Computed values

* FeCr3Si4 [R3], biaxial ε_∥ = +3.6%, (0001) plane: DFT (LDA) density of states within about 0.2 eV of the Fermi level 1.262 states/eV per atom, largest spin moment on one atom 0.000 μB
* MnTiCa2O6 [Fm-3m], at the lattice parameters of Sr2TiMnO6: DFT-PBE largest spin moment on one atom 2.683 μB